Calculated properties

## β-Ga2O3 (C2/m) with Mn on 4.17% of the Ga sites (1.6×10²¹ cm⁻³), periodic array of neutral dopants, site beside 6 O, at the undoped r2SCAN lattice, site symmetry m, no spin-orbit coupling
TASK on r²SCAN geometries results
remark: not checked against measurements; another form is close in energy, and other methods may prefer it
Mn character of the CBM: 0.6 %
CB edge exchange splitting (minority spin minus majority spin): 0.029 eV